Simulation summary

With r²SCAN, we obtain for interstitial H near the polar-face SiO2/4H-SiC interfaces, model 3 (1.2 Å into the amorphous SiO2 from interface 1, the Si face, (0001), of 4H-SiC against SiO2, bonded to 1 C at charge +1, bonded to 1 Si at charge -1) (remark: one site in one model; shallow levels aren't counted) a favored charge state with the Fermi energy at the 4H-SiC VBM of 1 e and a stable charge state for EF at the 4H-SiC conduction band minimum of -1 e.